crystal  symmetry  case  experimental value  method  remark  result
NbMnGaC  P-6m2  -  -  DFT (PBEsol)  -  formation energy -0.36 eV/atom
Zr2CoNiSi2  C2/m  -  -  HSE06 hybrid DFT  -  density of states within about 0.2 eV of the Fermi level 0.367 states/eV per atom; shear modulus (Hill average) 115.5 GPa; Young's modulus (Hill average) 286.2 GPa; Poisson's ratio (Hill average) 0.239; longitudinal speed of sound in a polycrystal 7.059 km/s; transverse speed of sound in a polycrystal 4.135 km/s
TaMnNiRh  I-4m2  -  -  PBEsol+DMFT  -  calculated band gap 0.00 eV
calcium dibromide  Pnma  -  -  HSE06 hybrid DFT  -  shear modulus (Hill average) 6.77 GPa; Young's modulus (Hill average) 16.95 GPa; Poisson's ratio (Hill average) 0.252; longitudinal speed of sound in a polycrystal 2.546 km/s; transverse speed of sound in a polycrystal 1.466 km/s; elastic Debye temperature 148.0 K
Hg2SiTe4  I-42m  -  -  SG4  -  electron effective mass 0.09 m_e
HfPtS4  P-3m1  -  -  r2SCAN+rVV10  -  density 6.742 g/cm³; mean distance to the nearest neighbour 2.462 Å; lattice constant a 3.579 Å; lattice constant c 11.14 Å; mean distance from the Hf site to its 6 nearest neighbours 2.528 Å
Sn3O4  P21/c  -3% biaxial strain in the (100) plane  -  r2SCAN+rVV10  -  lattice constant a 8.275 Å; lattice constant b 4.701 Å; lattice constant c 5.589 Å; density 6.437 g/cm³; mean distance to the nearest neighbour 2.041 Å; shortest distance from Sn to its first shell of neighbours 2.023 Å
CaNi3Si2  P6/mmm  -2% biaxial strain in the (10-10) plane  -  DFT (PBEsol)  -  volume 13.4 Å³/atom
cubic strontium hafnium oxide  Pm-3m  Pmmm prior to relaxation  a = 4.08 Å (perovskite, cubic perovskite cell); SrHfO3 (orthorhombic perovskite, Pnma): density 7.6 g/cm³  DFT (PBEsol)  -  density 7.591 g/cm³; mean distance to the nearest neighbour 2.218 Å; lattice constant a 4.096 Å; shortest distance from Hf to another atom 2.048 Å
Ta3B4  Immm  +3% shear strain between [100] and [001]  -  r2SCAN meta-GGA  -  calculated band gap 0.00 eV
Pt2NiCo3  C2/m  -  -  PET-OMat-S (machine-learned potential)  -  volume 12.7 Å³/atom
Ti6Sc2N  P-3m1  -  -  PET-OMAD-S (machine-learned potential)  -  shear modulus (Hill average) 37.31 GPa; Young's modulus (Hill average) 98.38 GPa; elastic constant C11 129.0 GPa; elastic constant C12 77.16 GPa; elastic constant C13 57.82 GPa; elastic constant C33 169.7 GPa
CuTlTe2  I-42d  -  CuTlTe2 (phase not stated): formation enthalpy -72.6 kJ/mol (298 K, EMF)  DFT (PBEsol)  -  formation energy -0.08 eV/atom
PtV2S2Se4  C2/m  -  -  HSE06+D3(BJ)  -  density of states within about 0.2 eV of the Fermi level 0.161 states/eV per atom
Cr3Au5  Cmmm  -  -  MS1  not the ground state  density of states within about 0.2 eV of the Fermi level 0.564 states/eV per atom; spin polarisation near the Fermi level 39.84 %; largest spin moment on one atom 3.847 μB
PdGaCl6  P-1  -  -  PET-MAD-S 1.6 (machine-learned potential)  -  shear modulus (Hill average) 23.15 GPa; Young's modulus (Hill average) 57.06 GPa; Poisson's ratio (Hill average) 0.232; longitudinal speed of sound in a polycrystal 4.192 km/s; transverse speed of sound in a polycrystal 2.475 km/s; elastic Debye temperature 294.2 K